Computed values

Q: What does r2SCAN meta-GGA give for Sr3Lu4O9 (space group R32)?
A: The magnetic moment is 0.0 μ_B/atom.

Q: What does r2SCAN meta-GGA give for NaTl6In7S14 (space group No. 148)?
A: The magnetic moment is 0.0 μ_B/atom.

Q: What does HSE06+D3 give for Li6SrBi2Te (space group No. 160)?
A: The magnetic moment is 0.0 μ_B/atom.

Task: estimate the r2SCAN meta-GGA result for Mg8Cu2AgIn3 (space group No. 123).
Answer: magnetic moment 0.0 μ_B/atom

Q: What does r2SCAN meta-GGA give for LiSrCuSiS4 (space group Pc)?
A: The magnetic moment is 0.0 μ_B/atom.

Task: estimate the r2SCAN meta-GGA result for Rb6BaSi8O20 (space group No. 127).
Answer: magnetic moment 0.0 μ_B/atom

Task: estimate the revTPSS result for ZnAl4 (space group I4/m).
Answer: magnetic moment 0.0 μ_B/atom

Q: What does r2SCAN meta-GGA give for CaAgVO4 (space group No. 62)?
A: The magnetic moment is 0.0 μ_B/atom.

Task: estimate the r2SCAN meta-GGA result for KNbO2F (space group No. 123).
Answer: magnetic moment 0.0 μ_B/atom

Task: estimate the r2SCAN+rVV10 result for Rb2Ge2O3 (space group No. 166).
Answer: magnetic moment 0.0 μ_B/atom

Q: What does r2SCAN meta-GGA give for Li2BC5 (space group Cmcm)?
A: The magnetic moment is 0.0 μ_B/atom.

Task: estimate the r2SCAN+rVV10 result for LiGaGe2N4 (space group No. 121).
Answer: magnetic moment 0.0 μ_B/atom

Q: What does DFT (PBEsol) give for Nb4VO5 (space group No. 123) (remark: the magnetic order is undecided)?
A: The magnetic moment is 0.0 μ_B/atom.

Q: What does r2SCAN+U give for Ag2BiNi2V3O12 (space group No. 142) (remark: the magnetic order is undecided)?
A: The magnetic moment is 0.0 μ_B/atom.

Task: estimate the r2SCAN+rVV10 result for K2Mg3Te4 (space group Cm).
Answer: magnetic moment 0.0 μ_B/atom

Task: estimate the r2SCAN+rVV10 result for InAl4N5 (space group No. 36).
Answer: magnetic moment 0.0 μ_B/atom

Q: What does rev-vdW-DF2 give for SrNiO3 (space group No. 15)?
A: The magnetic moment is 0.0 μ_B/atom.

Q: What does r2SCAN meta-GGA give for Ga2O (space group No. 164)?
A: The magnetic moment is 0.0 μ_B/atom.

Q: What does HSEsol give for Mg2SeS (space group No. 115)?
A: The magnetic moment is 0.0 μ_B/atom.

Q: What does r2SCAN meta-GGA give for BeSiP2 (space group No. 26)?
A: The magnetic moment is 0.0 μ_B/atom.

Task: estimate the HSE06+D3 result for BiP (space group No. 62).
Answer: magnetic moment 0.0 μ_B/atom

Q: What does HSE06 hybrid DFT give for anatase HfO2?
A: The magnetic moment is 0.0 μ_B/atom.

Task: estimate the r2SCAN+rVV10 result for (NH4)3CsGe4Br12 (space group No. 146).
Answer: magnetic moment 0.0 μ_B/atom

Task: estimate the r2SCAN+rVV10 result for K2(NO3)(N3) (space group No. 113).
Answer: magnetic moment 0.0 μ_B/atom

Q: What does vdW-DF-cx give for ScSbTe3 (space group No. 160)?
A: The magnetic moment is 0.0 μ_B/atom.

Q: What does r2SCAN meta-GGA give for Sr2NiO4 (space group Fd-3m)?
A: The magnetic moment is 0.6 μ_B/atom.

Task: estimate the r2SCAN meta-GGA result for Sr3UO6 (space group No. 14).
Answer: magnetic moment 0.0 μ_B/atom

Q: What does DFT (PBEsol) give for Na2BaCaTa4O12 (space group Immm)?
A: The magnetic moment is 0.0 μ_B/atom.

Task: estimate the r2SCAN meta-GGA result for LuCo2Si2 (space group Pbcm).
Answer: magnetic moment 0.0 μ_B/atom

Q: What does r2SCAN meta-GGA give for Ti2Ni (space group Fd-3m) (remark: the magnetic order is undecided)?
A: The magnetic moment is 0.1 μ_B/atom.

Q: What does r2SCAN+rVV10 give for Rb2HfTe2F (space group P-3m1) (remark: the magnetic order is undecided)?
A: The magnetic moment is 0.0 μ_B/atom.

Q: What does r2SCAN+rVV10 give for SiP (space group No. 194)?
A: The magnetic moment is 0.0 μ_B/atom.